First-principles data

G0W0 from r²SCAN + r²SCAN relaxation energies run on O6Pb2TiZr (R3m), substitutional rhodium on the titanium site (remark: less sure for a partly filled d or f shell; the host's gap is unsure; not converged with the cell's size; not checked against measurements) finished: (0/-1) defect level above the top of the valence band = 1.33 eV
DD-r²SCAN run on θ-Al2O3 (C2/m), substitutional hafnium on the aluminum site paired with substitutional silicon on the aluminum site, in its lowest form at each charge (remark: not checked against measurements) finished: (-1/-2) defect level above the top of the valence band = 7.70 eV, pressure coefficient of ε(-1/-2) − EV = 10 meV/GPa, rate of change with pressure of EC − ET for the (-1/-2) level = 36 meV/GPa
DD-RSH-CAM run on cubic O3SrTi, substitutional iridium on the titanium site (remark: spin-orbit coupling matters here, and is left out; less sure for a partly filled d or f shell) finished: (+2/+1) defect level above the top of the valence band = 1.79 eV, (+2/+1) defect level below the bottom of the conduction band = 2.48 eV
DFT (r2SCAN) run on monoclinic O2Zr, substitutional calcium on the zirconium site paired with substitutional titanium on the zirconium site, in its lowest form at each charge (remark: the pair may not be bound; not checked against measurements) finished: (-2/-3) defect level above the top of the valence band = 3.88 eV, pressure coefficient of ε(-2/-3) − EV = 20 meV/GPa, rate of change with pressure of EC − ET for the (-2/-3) level = -20 meV/GPa